DFT (PBEsol) run on PtNi3TiSi in P3m1, No. 156 finished: E_form = -0.50 eV/atom
DFT (PBE) run on HfNbO4 in I-4m2, No. 119 (remark: doubtful: it includes the strain energy of another functional's geometry) finished: E_form = -2.94 eV/atom